Computed values

Calculations on WH (space group #194) (biaxially strained by -3% in the (0001) plane) with PBEsol yield a volume of 8 Å^3/atom.
Calculations on TaNiGa (space group #216) (biaxially strained by +1% in the (001) plane) with MS-PBEl yield a volume of 16 Å^3/atom.
Calculations on Na2GeBr4 (space group Cmmm) with MACE-MPA-0 (machine-learned potential) yield a volume of 32 Å^3/atom.
Calculations on Mo2RuNi (space group #123) with PBEsol yield a volume of 14 Å^3/atom.
With PET-MAD-S 1.6 (machine-learned potential), we obtain for ordered CaZn0.5Cd0.5Si (space group #12) a volume of 22 Å^3/atom.
With HSE06, we obtain for InGa5ScSb7 (space group #160) a volume of 31 Å^3/atom.
Calculations on ordered AlAs0.75Sb0.25 (space group #25) (pressure: 4.5 GPa) with r²SCAN yield a volume of 23 Å^3/atom.
Calculations on Ba2InO3Br (space group #129) (biaxially strained by -2% in the (001) plane) with PBEsol+D3(BJ) yield a volume of 19 Å^3/atom.
Calculations on AgBi3O6 (space group #10) with SevenNet-l3i5 (machine-learned potential) yield a volume of 16 Å^3/atom.
With r²SCAN+rVV10, we obtain for Pt2Al (space group #36) a volume of 15 Å^3/atom.
Calculations on CuTiF6 (space group #225) with PBEsol yield a volume of 14 Å^3/atom.
With r²SCAN, we obtain for WVSi2C4 (space group P3m1) a volume of 11 Å^3/atom.
Calculations on VRuPt2 (space group #123) with r²SCAN (remark: doubtful) yield a volume of 14 Å^3/atom.
With r²SCAN+rVV10+SOC, we obtain for Ti4CN3 (space group #139) a volume of 10 Å^3/atom.
With HSE06, we obtain for CdZn2In2O6 (space group #160) a volume of 13 Å^3/atom.
With r²SCAN, we obtain for ordered Mg0.5Hg0.5O (space group #166) (-1.2% uniaxial deformation along [0001]) a volume of 13 Å^3/atom.
With r²SCAN+rVV10, we obtain for ZrSn2S4Se2 (space group Cm) a volume of 24 Å^3/atom.
With HSE06, we obtain for Ca2AgCuAs2 (space group #187) a volume of 21 Å^3/atom.
With MACE-MPA-0+D3(BJ) (machine-learned potential), we obtain for Ba2LuO3Br (space group #129) a volume of 21 Å^3/atom.
Calculations on CaZn7O8 (space group #156) with vdW-DF3-opt2 yield a volume of 13 Å^3/atom.
Calculations on InAl3N3P (space group #6) (biaxially strained by -1.5% in the (001) plane) with r²SCAN yield a volume of 13 Å^3/atom.
Calculations on Ta2RuAl (space group #71) with MS2 yield a volume of 16 Å^3/atom.
With MS-B86bl, we obtain for HfFeIrZn (space group #216) a volume of 15 Å^3/atom.
Calculations on Ta5Pd (space group P4/mmm) with PET-OMat-S (machine-learned potential) yield a volume of 18 Å^3/atom.
Calculations on ordered Ba0.8Ca0.2Te (space group #139) with vdW-DF2 yield a volume of 45 Å^3/atom.
With PET-MAD-S 1.6 (machine-learned potential), we obtain for BeAg2I4 (space group #121) a volume of 35 Å^3/atom.
Calculations on CsMg4PAs2 (space group #123) (biaxially strained by +2% in the (100) plane) with PBEsol yield a volume of 27 Å^3/atom.
Calculations on Rb2InBr5 (space group #123) with r²SCAN yield a volume of 39 Å^3/atom.
Calculations on MgHfZrIn (space group #10) with HISS yield a volume of 22 Å^3/atom.
With r²SCAN+SOC, we obtain for Zr6CdAg (space group #200) a volume of 22 Å^3/atom.
Calculations on HfZrN2O (space group #107) (pressure: 12 GPa) with PET-OMat-S+D3(BJ) (machine-learned potential) yield a volume of 16 Å^3/atom.
With HSE06, we obtain for Ti2MoAl3 (space group #65) a volume of 16 Å^3/atom.